First-principles data

When Al1 Cd1 Cu1 Te3 [Cm] is calculated with strained cells' levels (r²SCAN, without spin-orbit coupling), the electron deformation potential is 5.4 eV.

We ran strained cells' levels (r²SCAN, without spin-orbit coupling) on Ag2 Ge1 Te4 Zn1 [I$\bar{4}$] (temperature: 600, bands: hse06, carriers: electrons, doping: 19) and found that its electron deformation potential is 4.7 eV.

When LiNbO3-type ZnSnO3 [R3c] (temperature: 300, bands: hse06, carriers: electrons, doping: 19) is calculated with strained cells' levels (r²SCAN, without spin-orbit coupling), the electron deformation potential is 7.9 eV.

We ran strained cells' levels (r²SCAN, without spin-orbit coupling) on W3MoTe8 [P63/mmc] (temperature: 900, bands: hse06, carriers: electrons, doping: 19) and found that its electron deformation potential is 1.8 eV.